Simulation summary

We ran r2SCAN+rVV10 on the (100) surface of NbCoTe2 [No. 14] and found that its surface energy σ is 0.20 J/m2. We ran DFT (PBEsol) on Al2CuB2 [No. 127] and found that its E_form is 0.07 eV/atom. We ran r2SCAN+rVV10 on AlHTe [No. 4] and found that its average volume per atom is 21.1 Å3/atom. When Bi4O7 [No. 2] is calculated with G0W0@r2SCAN (with r2SCAN's spin-orbit coupling added), the calculated smallest direct gap from G0W0 with spin-orbit coupling is 2.50 eV and the calculated G0W0+SOC direct–fundamental gap difference is 0.15 eV. When SnCuV2 [No. 140] is calculated with r2SCAN meta-GGA, the E_form is 0.00 eV/atom. We ran HSE06 hybrid DFT on CdNa4O3 [No. 44] and found that its calculated bandgap is 2.63 eV. We ran r2SCAN meta-GGA on NiV2H6 [No. 139] and found that its maximum local magnetic moment is 1.31 μ_B, its μ_0M_s is 0.00 T, its spin polarization ratio at the Fermi energy (absolute value) is 0.00 % and its E(lowest non-FM order) − E(FM) is -225 meV per magnetic atom. When MnAlSiPS3 [P3m1] is calculated with r2SCAN+rVV10, the E(trial's own order) − E(lowest order found, collinear or not) is 0.0 meV per magnetic atom, the noncollinear stabilization energy with the crystal structure held fixed is 1.0 meV per magnetic atom, the energy gain of noncollinear order over the lowest collinear state is 0.0 meV per magnetic atom, the energy gain of noncoplanar order over the lowest coplanar or collinear state is 0.0 meV per magnetic atom, the stabilization energy of the lowest collinear or noncollinear state relative to the ferromagnet is 19 meV per magnetic atom and the magnetization allowing for noncollinear spins is 0.00 T. When AuCa4Sb3 [No. 14] is calculated with r2SCAN meta-GGA, the crystallographic density D_x is 4.60 g/cm^3, the signed distance to the hull of all other phases (positive above) is 60 meV atom⁻¹ and the atomization energy per atom is 3.48 eV/atom. When RbGdRuH6 [F-43m] is calculated with r2SCAN meta-GGA, the average volume per atom is 11.8 Å3/atom. We ran r2SCAN+rVV10 on Au5SbS4 [No. 146] and found that its crystallographic density D_x is 7.77 g/cm^3, its signed distance to the hull of all other phases (positive above) is 140 meV atom⁻¹ and its atomization energy per atom is 3.40 eV/atom. When W2Te3 [No. 129] is calculated with r2SCAN+rVV10, the E_form is 0.24 eV/atom. We ran r2SCAN+rVV10 on NH4CrI3 [No. 9] and found that its magnetic moment is 0.00 μB/atom. We ran r2SCAN+rVV10 on RuMnTc3V3 [No. 166] and found that its maximum local magnetic moment is 3.20 μ_B, its μ_0M_s is 0.34 T, its spin polarization ratio at the Fermi energy (absolute value) is 44 % and its E(lowest non-FM order) − E(FM) is 147.5 meV per magnetic atom. When K5TbCu8F32 [P422] is calculated with HSE06 hybrid DFT (remark: 4f moments left out), the magnetic moment is 0.00 μB/atom. When Ba2CuInS4 [P21] is calculated with r2SCAN meta-GGA, the calculated minimum direct energy gap is 1.86 eV.